First-principles data

tetragonal TiCdK2O4 [I-4], applied [001]–[110] shear of +3.38% by DFT (r2SCAN) => elastic strain energy 1.352 meV atom⁻¹, shear stress 0.740 GPa
tetragonal Al10RhCuNi8 [I4/mmm], (001)-plane biaxial strain: +4.5% by PET-OMat-S (machine-learned potential) => elastic strain energy 21.99 meV atom⁻¹, mean in-plane stress σ∥ (positive = tensile) 6.487 GPa
monoclinic AlWO4 [C2/m], (001)-plane biaxial strain: +2.4%, cell clamped out of plane by DFT (PBEsol) => elastic strain energy 19.38 meV atom⁻¹, mean in-plane stress σ∥ (positive = tensile) 12.87 GPa
orthorhombic CoMn2Si3 [Cmmm], ε = +4.5% along [100], all other strain components zero by DFT (PBEsol) (remark: doubtful) => elastic strain energy 24.60 meV atom⁻¹
delafossite CuScO2 [R-3m], (11-20)-plane biaxial strain: +1.5% by rigid-ion Morse (force field) => elastic strain energy 6.869 meV atom⁻¹, mean in-plane stress σ∥ (positive = tensile) 5.583 GPa
triclinic C8H7BrO2 [P-1], (001)-plane biaxial strain: -2% by r2SCAN+D3(BJ) => elastic strain energy 0.490 meV atom⁻¹, mean in-plane stress σ∥ (positive = tensile) -0.393 GPa
tetragonal Pd9MoTa2 [P4/mmm], (001)-plane biaxial strain: +2.4% by EAM (force field) => elastic strain energy -2.184 meV atom⁻¹, mean in-plane stress σ∥ (positive = tensile) -1.101 GPa
orthorhombic Pb3Sn2Si3 [Amm2], (001)-plane biaxial strain: -1.5% by PET-MAD-S 1.6 (machine-learned potential) => elastic strain energy 3.078 meV atom⁻¹, mean in-plane stress σ∥ (positive = tensile) -1.058 GPa
tetragonal SiGe4C3 [I-42m], (100)-plane biaxial strain: +4.5%, cell clamped out of plane by rSCAN => elastic strain energy 55.28 meV atom⁻¹, mean in-plane stress σ∥ (positive = tensile) 13.08 GPa
BeHg4Se5 [I-4], -0.8% biaxial strain in the (100) plane by DFT (r2SCAN) => elastic strain energy 0.671 meV atom⁻¹, mean in-plane stress σ∥ (positive = tensile) -0.495 GPa
tetragonal Cu2VGe [I4/mmm], +2% axial strain in the [110] direction by SevenNet-0 (machine-learned potential) => elastic strain energy 2.973 meV atom⁻¹, uniaxial stress σ (positive in tension) 3.478 GPa
monoclinic SnPb7S6Se2 [C2/m], (100)-plane biaxial strain: -1% by PET-OMAD-S (machine-learned potential) => elastic strain energy 0.935 meV atom⁻¹, mean in-plane stress σ∥ (positive = tensile) -0.560 GPa
rhombohedral Ag3AsO4 (silver orthoarsenate) [R3c], -1% axial strain in the [11-20] direction by MACE-MPA-0 (machine-learned potential) => elastic strain energy 0.136 meV atom⁻¹, uniaxial stress σ (positive in tension) -0.268 GPa
monoclinic Cu2Ni3Co3Nb4 [Pm], (001)-plane biaxial strain: -0.8% by PET-MAD-S 1.6 (machine-learned potential) => elastic strain energy 1.850 meV atom⁻¹, mean in-plane stress σ∥ (positive = tensile) -2.852 GPa
monoclinic PbC2O4 (lead(II) oxalate) [C2/c], (010)-plane biaxial strain: +1.6%, cell clamped out of plane by r2SCAN+rVV10 => elastic strain energy 1.298 meV atom⁻¹, mean in-plane stress σ∥ (positive = tensile) 1.480 GPa
WNi5Al4 [P4/mmm], -1.5% biaxial strain in the (001) plane by DFT (PBEsol) (remark: doubtful) => elastic strain energy 3.624 meV atom⁻¹
Hg5ZnS2Te4 [P3m1], -1% uniaxial strain along [1-100] by Stillinger-Weber (force field) => elastic strain energy 0.408 meV atom⁻¹, uniaxial stress σ (positive in tension) -0.432 GPa
tetragonal ZrPb2O2Se2 [I4/mmm], +2% axial strain in the [110] direction by PET-OMAD-S (machine-learned potential) => elastic strain energy 4.814 meV atom⁻¹, uniaxial stress σ (positive in tension) 3.778 GPa
trigonal Fe5Ge [P-3m1], (11-20)-plane biaxial strain: +0.5% by PET-OMat-S (machine-learned potential) => elastic strain energy 0.511 meV atom⁻¹, mean in-plane stress σ∥ (positive = tensile) 1.383 GPa
cubic InCaF6 [Fm-3m], (001)-plane biaxial strain: +3% by MACE-MPA-0 (machine-learned potential) => elastic strain energy 4.855 meV atom⁻¹, mean in-plane stress σ∥ (positive = tensile) 1.185 GPa
AuPbBi [P3m1], +2% biaxial strain in the (0001) plane by PET-OMat-S (machine-learned potential) => elastic strain energy 1.345 meV atom⁻¹, mean in-plane stress σ∥ (positive = tensile) 0.165 GPa
rock-salt GaN [Fm-3m], -1.5% biaxial strain in the (110) plane by GFN1-xTB (tight binding) => elastic strain energy 3.615 meV atom⁻¹, mean in-plane stress σ∥ (positive = tensile) -3.601 GPa
tetragonal Al5Ni3PtIr [P4mm], (001)-plane biaxial strain: +2.4%, cell clamped out of plane by SevenNet-l3i5 (machine-learned potential) => elastic strain energy 15.27 meV atom⁻¹, mean in-plane stress σ∥ (positive = tensile) 7.490 GPa
MnFe3Si4 [R3], +1.6% biaxial strain in the (0001) plane by DFT (PBEsol) (remark: doubtful) => elastic strain energy 8.319 meV atom⁻¹